| Formula | System | Method | Remark | Smallest-magnitude principal value of the ⁹³Nb hyperfine tensor [MHz] | Intermediate-magnitude ⁹³Nb A-tensor eigenvalue [MHz] | Largest-magnitude principal value of the ⁹³Nb hyperfine tensor [MHz] | Core-polarization contribution to the ⁹³Nb isotropic hyperfine coupling constant [MHz] |
|---|---|---|---|---|---|---|---|
| m-zirconia | F–Nb defect pair (F_O–Nb_Zr), charge +1, spin 1/2, on the O site with 3 Zr at a mean 2.09 Å, about C1 symmetry, nucleus: Nb with 6 O at 1.99 to 2.22 Å and 1 F at 2.23 Å, part of the defect and with the most spin | DFT-HSE06 | transition-metal guests' couplings missed their lab check; much of the isotropic part may be the PAW potential's error; the PAW potential put a test molecule's isotropic part far off; the orbital term is left out, and may be large | -154 | -190 | -501 | -50.7 |
| m-hafnium oxide | C–Nb defect pair (C_O–Nb_Hf), charge +2, spin 1/2, on the O site with 3 Hf at a mean 2.08 Å, about C1 symmetry, nucleus: Nb with 6 O at 1.99 to 2.19 Å and 1 C at 2.02 Å, part of the defect, 2.02 Å from the atom with the most spin | DFT-HSE06 | transition-metal guests' couplings missed their lab check; much of the isotropic part may be the PAW potential's error; the PAW potential put a test molecule's isotropic part far off; the orbital term is left out, and may be large | -14.6 | 20.0 | 33.8 | -3.54 |